Computed values

uncovered (111) face of platinum, surface Pt atom (bonded to 9 Pt, and to F of the adsorbate; 0.1 Å above the adsorbate-free surface's top heavy atom) beside adsorbed atomic F, 0.94 nm⁻² coverage by RPBE ΔSCF on r2SCAN+rVV10 geometries (remark: its lab check passed, but had no case like this) => binding energy of the Pt 4f7/2 photoemission line (zero at the Fermi level, calibrated using one measured line) 71.44 eV, Pt 4f7/2 CLS relative to the substrate component 0.38 eV